Computed values

ZrSn₂S₃Se₃ (P3m1, No. 156) by rVV10 => electron effective mass 0.46 mₑ
Ge2SeTe (R3m) by rev-vdW-DF2 (remark: doubtful: the gap is so narrow that the bands may be inverted) => electron effective mass 0.21 mₑ
Pb₃ZnSTe₂Se (Pm, No. 6) by PBEsol => electron effective mass 0.20 mₑ
Mg4MoTeO10 (Amm2) by PBEsol => electron effective mass 3.25 mₑ
Ba₂SrSO₆ (Fm3̄m, No. 225) by BLYP => electron effective mass 0.52 mₑ
La₂SH₄ (R3̄m, No. 166) by r2SCAN+SOC (remark: doubtful) => electron effective mass 0.84 mₑ
Cd4SeS2Te (Cm) by HISS => electron effective mass 0.16 mₑ
RbTlInNbTe₄ (I222, No. 23) by PBEsol => electron effective mass 0.76 mₑ
BaTa₂Se₆ (P3̄1m, No. 162) by TPSS => electron effective mass 0.66 mₑ
GaAl₆As₅Sb₂ (R3m, No. 160) by SCAN+rVV10 => electron effective mass 0.10 mₑ
Li2GeS3 (Imm2) by BLYP (remark: doubtful) => electron effective mass 0.47 mₑ
Mg2Cd3Se3S2 (Cm) by SCAN+rVV10 => electron effective mass 0.17 mₑ